BrLaNiO6 (P312) by HSE (remark: not the ground state) => single-crystal elastic constant C33 200.4 GPa, single-crystal elastic constant C44 59.17 GPa